Calculated properties

| Compound | System | Theory | Remark | Maxwellian EII rate coefficient at kT_e = 2 eV [m³/s] | Maxwellian EII rate coefficient at kT_e = 3 eV [m³/s] | Maxwellian EII rate coefficient at kT_e = 5 eV [m³/s] | Maxwellian EII rate coefficient at kT_e = 10 eV [m³/s] |
|---|---|---|---|---|---|---|---|
| gaseous GeFCl3 | name: trichlorofluorogermane | binary-encounter-Bethe (BEB) theory on G0W0 levels//ωB97X-D3(BJ) | not checked against measurements | 1.3e-16 | 1.6e-15 | 1.3e-14 | 8.1e-14 |
| gaseous AlEt2Cl | name: chlorodiethylaluminium | binary-encounter-Bethe (BEB) theory on G0W0 levels//ωB97X-D3(BJ) | not checked against measurements | 4e-16 | 3.6e-15 | 2.5e-14 | 1.3e-13 |
| gaseous W(CO)4(NCMe) | name: (acetonitrile)tetracarbonyltungsten | binary-encounter-Bethe (BEB) theory on G0W0 levels//ωB97X-D3(BJ) | not checked against measurements | 1.1e-15 | 6.3e-15 | 3.4e-14 | 1.7e-13 |
| gaseous Sc(SH)2 | name: bis(sulfanyl)scandium | binary-encounter-Bethe (BEB) theory on G0W0 levels//ωB97X-D3(BJ) | not checked against measurements | 9.6e-16 | 5.9e-15 | 3e-14 | 1.2e-13 |
| gaseous HfOBr | name: bromooxohafnium | binary-encounter-Bethe (BEB) theory on G0W0 levels//ωB97X-D3(BJ) | not checked against measurements | 6.1e-16 | 4e-15 | 2.1e-14 | 9.2e-14 |
| gaseous nPrNH2 | name: propylamine | binary-encounter-Bethe (BEB) theory on G0W0 levels//ωB97X-D3(BJ) | not checked against measurements | 2.2e-16 | 1.9e-15 | 1.4e-14 | 7.6e-14 |
| gaseous AuMe(PH3) | name: methyl(phosphine)gold | binary-encounter-Bethe (BEB) theory on G0W0 levels//ωB97X-D3(BJ) | not checked against measurements | 6.5e-16 | 4.6e-15 | 2.6e-14 | 1.2e-13 |
| gaseous VI3 | name: vanadium triiodide | binary-encounter-Bethe (BEB) theory on G0W0 levels//ωB97X-D3(BJ) | not checked against measurements | 1e-15 | 7.4e-15 | 4.1e-14 | 1.8e-13 |